Simulation summary

cluster of 6 Bi atoms on Si(111) terminated by a single H on each top Si atom, lowest form found, unreacted with the surface
functional: DFT-PBEsol
remark: the same calculation in r2SCAN+rVV10 missed its lab check
per-atom atomisation energy of the adsorbed cluster into gas-phase atoms, leaving the clean slab: 2.44 eV
reaction energy for dissociation into adsorbed fragments of 4 and 2 atoms: 1.66 eV
reaction energy for dissociation into adsorbed fragments of 3 and 3 atoms: 3.04 eV